| crystal | symmetry | theory | result |
|---|---|---|---|
| ZnCu2GeTeS3 | No. 8 | r2SCAN+rVV10 | crystal density 5.03 g/cm³; decomposition energy (negative if stable) 50 meV per atom; crystal binding energy relative to isolated atoms 3.65 eV atom⁻¹ |
| Co4YPr | No. 216 | r2SCAN meta-GGA | crystal density 8.06 g/cm³; decomposition energy (negative if stable) 121 meV per atom; total DOS at the Fermi energy 1.03 per eV per atom |
| Ti8Si | No. 139 | r2SCAN meta-GGA | crystal density 4.61 g/cm³; decomposition energy (negative if stable) 78 meV per atom; crystal binding energy relative to isolated atoms 4.84 eV atom⁻¹; total DOS at the Fermi energy 1.28 per eV per atom |
| Sc2SiSe | I41/amd | r2SCAN meta-GGA | crystal density 3.98 g/cm³; decomposition energy (negative if stable) 52 meV per atom; crystal binding energy relative to isolated atoms 5.14 eV atom⁻¹; total DOS at the Fermi energy 0.15 per eV per atom |